Fe₃Zn [No. 221] / PET-OMat-S (machine-learned potential) / frequency of the lowest Γ-point optical mode (negative values denote imaginary frequencies): 188.8 cm^-1
GeSi₅ [No. 156], +0.75% isotropic strain within the (0001) plane / optB88-vdW / frequency of the lowest Γ-point optical mode (negative values denote imaginary frequencies): 87.43 cm^-1
CaPb₃I₈, two-dimensional (2D) nanosheet / r2SCAN+rVV10 / frequency of the lowest Γ-point optical mode (negative values denote imaginary frequencies): 25.97 cm^-1
NbMo₂ [No. 164], +3.6% isotropic strain within the (0001) plane / PET-OMAD-S (machine-learned potential) / frequency of the lowest Γ-point optical mode (negative values denote imaginary frequencies): 168.7 cm^-1
TaCu [No. 166] / MACE-MPA-0 (machine-learned potential) / frequency of the lowest Γ-point optical mode (negative values denote imaginary frequencies): 84.24 cm^-1
InAl₂As₂Sb [No. 44] / PBEsol / frequency of the lowest Γ-point optical mode (negative values denote imaginary frequencies): 50.16 cm^-1
SiC₂ [No. 164], +1% isotropic strain within the (0001) plane / PBEsol / frequency of the lowest Γ-point optical mode (negative values denote imaginary frequencies): 199.1 cm^-1
In₂GaSe₃ [No. 71] / PET-MAD-S 1.6 (machine-learned potential) / frequency of the lowest Γ-point optical mode (negative values denote imaginary frequencies): -28.69 cm^-1
ordered Hf₀.₇₅Ti₀.₂₅O₂ [No. 65], fixed Hf₃ZrO₈ cell / r2SCAN / frequency of the lowest Γ-point optical mode (negative values denote imaginary frequencies): -288.2 cm^-1
ordered GaSe₀.₅S₀.₅, two-dimensional (2D) nanosheet, biaxially strained in plane by -2% / PBEsol / frequency of the lowest Γ-point optical mode (negative values denote imaginary frequencies): 60.22 cm^-1
tetragonal BaTiO₃, +2.4% uniaxial deformation along [110], cell otherwise fixed / PBEsol / frequency of the lowest Γ-point optical mode (negative values denote imaginary frequencies): -198.5 cm^-1 / mean electronic dielectric constant ε∞: 6.203 / mean long-wavelength refractive index: 2.490; vs lab value: unstrained BaTiO3 (P4mm): electronic permittivity 5.8 (from n squared), refractive index 2.4 (average)
CoAl₂ [No. 164] / PBEsol / frequency of the lowest Γ-point optical mode (negative values denote imaginary frequencies): 173.5 cm^-1
MgB₂F₈ [No. 164] / SevenNet-0+D3(BJ) (machine-learned potential) / frequency of the lowest Γ-point optical mode (negative values denote imaginary frequencies): 11.91 cm^-1
ordered In₀.₅Ga₀.₅P [No. 156], -0.8% isotropic strain within the (0001) plane / GFN1-xTB (tight binding) / frequency of the lowest Γ-point optical mode (negative values denote imaginary frequencies): 53.46 cm^-1
YAl₂N₃ [No. 63] / PBE / frequency of the lowest Γ-point optical mode (negative values denote imaginary frequencies): -273.4 cm^-1
HfSi₃C₄ [No. 160] / GFN1-xTB (tight binding) / frequency of the lowest Γ-point optical mode (negative values denote imaginary frequencies): 67.89 cm^-1
Sc₂GaAl₃N₆ [No. 156] / LDA / frequency of the lowest Γ-point optical mode (negative values denote imaginary frequencies): 105.2 cm^-1 / mean electronic dielectric constant ε∞: 7.500 / mean long-wavelength refractive index: 2.739
AuPS4 [I-4] / PBE / frequency of the lowest Γ-point optical mode (negative values denote imaginary frequencies): 78.77 cm^-1
Li3Sb [Fm-3m], +1.2% biaxial strain in the (111) plane / PBE / frequency of the lowest Γ-point optical mode (negative values denote imaginary frequencies): 154.5 cm^-1 / mean electronic dielectric constant ε∞: 10.25 / mean long-wavelength refractive index: 3.202
MnCo₃ [No. 221], fixed MnZn₃ cell / PET-OMat-S (machine-learned potential) / frequency of the lowest Γ-point optical mode (negative values denote imaginary frequencies): 72.58 cm^-1
Pb₃SnO [No. 221] / WC / frequency of the lowest Γ-point optical mode (negative values denote imaginary frequencies): 34.42 cm^-1
Ruddlesden-Popper Sr2TiO4 [I4/mmm], at 15 GPa / PET-OMAD-S (machine-learned potential) / frequency of the lowest Γ-point optical mode (negative values denote imaginary frequencies): 140.7 cm^-1
Al2Se2Te [R3m] / optB88-vdW / frequency of the lowest Γ-point optical mode (negative values denote imaginary frequencies): -101.2 cm^-1
Pb3Se2Te [P-3m1], -1.5% biaxial strain in the (0001) plane / MACE-MPA-0 (machine-learned potential) / frequency of the lowest Γ-point optical mode (negative values denote imaginary frequencies): 38.16 cm^-1